DFT (r2SCAN) run on ferroelectric LiNbO3, tantalum interstitial finished: QTAIM charge of the Ta atom with the defect in the +3 charge state = 2.59 e
DFT (r2SCAN) run on beta-Si3N4 (space group P63/m), interstitial Ta finished: QTAIM charge of the Ta atom with the defect in the +4 charge state = 2.22 e, QTAIM charge of the Ta atom with the defect in the +3 charge state = 1.93 e, QTAIM charge of the Ta atom with the defect in the +2 charge state = 1.44 e, QTAIM charge of the Ta atom with the defect in the +1 charge state = 1.04 e, QTAIM charge of the Ta atom with the defect in the 0 charge state = 0.69 e, QTAIM charge of the Ta atom with the defect in the -1 charge state = 0.32 e